Computed values

FeZr3F15 [R-3c] by r²SCAN+U → heat of formation -3.76 eV/atom
C15H19NO2 [P-1] by r²SCAN+rVV10 shifted to the HSE06 gap → n(0) 1.67, clamped-ion dielectric permittivity ε(∞) 2.80, index of refraction n for 589 nm light 1.69, long-wavelength refractive-index anisotropy 0.096, Δn at 589 nm 0.106, constringence 53